Simulation summary

InGa2N3 [P63mc], Fe_{Ga} (site 1 of 2), site fraction 1/12 by DFT (PBE) => lattice constant a 3.340 Å, cell length c 16.39 Å, average bond length at the dopant site (4 nearest neighbors) 2.016 Å, relative variation of the volume per atom 0.102 %
WTiSe2Te2 [P-6m2] by rev-vdW-DF2 => lattice constant a 3.447 Å, cell length c 13.65 Å
In3GaSe2S2 [P3m1] by PBE+D3(BJ) => lattice constant a 3.879 Å, cell length c 16.33 Å
layered hexagonal ScN by DFT (PBEsol) => lattice constant a 3.691 Å, cell length c 4.451 Å, ρ 3.729 g cm⁻³, mean nearest-neighbour distance 2.131 Å, minimum nearest-neighbour distance 2.131 Å [measured: ScN (cubic, Fm-3m): density 4.21 g/cm³ (theoretical (fully dense) density)]
Fe2CoNi [P4/mmm] by DFT (PBEsol) => lattice constant a 2.861 Å, cell length c 5.366 Å, ρ 8.667 g cm⁻³, mean nearest-neighbour distance 2.426 Å, minimum nearest-neighbour distance 2.424 Å
Sb2Se2Te [R-3m] by PBE+D3(BJ) => lattice constant a 4.109 Å, cell length c 28.57 Å [measured: a = 4.115 Å (tetradymite type)]
Sc2InN3 [P21/m] by DFT (PBEsol) => lattice constant a 5.520 Å, length of lattice vector b 3.218 Å, cell length c 7.846 Å, ρ 5.880 g cm⁻³, mean nearest-neighbour distance 2.223 Å, cell angle beta (conventional cell) 90.48 deg
beta1-NiZn by DFT (PBEsol) => lattice constant a 2.669 Å, cell length c 3.228 Å [measured: a = 2.73, c = 3.19 Å (L1_0)]